Simulation summary

PBE gives Pb4SnSeTeS3 (space group Imm2, No. 44) an energy of formation of -0.46 eV/atom.